{"compound": "interface of MgSe with CdTe₀.₁₈₇₅S₀.₈₁₂₅ grown on InP(110)", "method": "HSE06 with spin–orbit coupling", "conduction band lineup (second layer measured from the first layer) [eV]": -1.160, "valence band lineup (first layer measured from the second layer) [eV]": -0.871, "calculated energy gap of the first layer [eV]": 3.533, "calculated energy gap of the second layer [eV]": 1.502}
{"compound": "TlAsS₂(001) (P2₁/c)/AlAs(110) (F4̄3m) stack", "method": "r²SCAN+rVV10 with HSE06 band edges", "valence band lineup (film measured from the substrate) [eV]": -0.31, "conduction band lineup (film measured from the substrate) [eV]": -0.14}
{"compound": "Pm-3m HfIr3(100) on P42/nmc ZrO2(001)", "method": "r²SCAN+rVV10", "remark": "this method failed a lab check: work of separation", "work of separation [J m⁻²]": 2.58}
{"compound": "La(0001) (P6₃/mmc)/BaPdS₂(110) (Cmcm) interface", "method": "r²SCAN+rVV10", "remark": "this method failed a lab check: work of separation", "work of separation [J m⁻²]": 3.12}
{"compound": "V2H on ZnO(0001)", "method": "r²SCAN", "areal energy density of the interface [J m⁻²]": -2.17}
{"compound": "Au₂Pb/Ge(110) contact", "method": "r²SCAN with HSE06 band edges", "remark": "this method failed its lab check", "Schottky barrier to the conduction band [eV]": 0.67, "Schottky barrier to the valence band [eV]": -0.02}
{"compound": "GaAs(110) (F4̄3m)/SiGe(110) (F4̄3m) stack, lattice match 2", "method": "r²SCAN+rVV10", "remark": "this method missed its lab check", "valence band lineup (film measured from the substrate) [eV]": -0.33, "conduction band lineup (film measured from the substrate) [eV]": -0.09}
{"compound": "Ag/InP(001) contact", "measured": "Ag on InP: Schottky barrier for electrons = 0.54 eV (300 K, n-type, highest reported value), Schottky barrier for holes = 0.81 eV ((100) face, 300 K, p-type, chemically etched surface, photoresponse)", "method": "r²SCAN with HSE06 band edges", "remark": "this method failed a lab check: a barrier's change between two contacts on one III–V crystal; this method failed a lab check: a barrier's change between two nitrides or other such compounds on Si or Ge", "Schottky barrier to the conduction band [eV]": 0.38, "Schottky barrier to the valence band [eV]": 0.96}
{"compound": "Co₂B/4H-SiC(0001) contact", "method": "r²SCAN with HSE06 band edges", "remark": "this method failed its lab check", "Schottky barrier to the conduction band [eV]": 1.33, "Schottky barrier to the valence band [eV]": 1.80}
{"compound": "crystalline Ag3Ir on amorphous ZrO2 with 2 O/nm² between them", "method": "r²SCAN with HSE06 band edges", "remark": "a learned potential made the glass; doubtful", "Schottky barrier to the valence band [eV]": 2.644}
{"compound": "Co₂MnAl(110) (Fm3̄m)/BP(110) (F4̄3m) interface", "method": "r²SCAN+rVV10", "minimum interfacial distance [angstrom]": 2.07, "interfacial dipole [eV]": -0.48}
{"compound": "interface of KSbO₃ with LaSc₀.₂₅Al₀.₇₅O₃ grown on NdGaO₃(001)", "method": "a dielectric-dependent hybrid with spin–orbit coupling", "remark": "this method failed a lab check: barrier for electrons", "conduction band lineup (second layer measured from the first layer) [eV]": 4.635}
{"compound": "Fm-3m CeO2(110) on I-42d ZnSiAs2(110)", "method": "r²SCAN+rVV10", "work of separation [J m⁻²]": 1.68, "minimum interfacial distance [angstrom]": 1.64, "interfacial dipole [eV]": -1.96}
{"compound": "MoB₂(101̄4) (R3̄m)/TaC(100) (Fm3̄m) interface", "method": "r²SCAN+rVV10", "work of separation [J m⁻²]": 2.64, "minimum interfacial distance [angstrom]": 2.22, "contact potential difference [eV]": 1.08}
{"compound": "Cd₃Zr gate electrode on amorphous HfO₂", "method": "r²SCAN", "remark": "a learned potential made the glass; this method failed a lab check: effective work function on HfO₂", "gate electrode EWF [eV]": 3.694}
{"compound": "Ti₅Si₄(100) (P4₁2₁2) on top of BaZnOS(110) (Cmcm)", "method": "r²SCAN+rVV10 with HSE06 band edges", "remark": "this method failed a lab check: a barrier's change between two metals on one substrate", "Schottky barrier to the conduction band [eV]": 1.14, "Schottky barrier to the valence band [eV]": 2.24}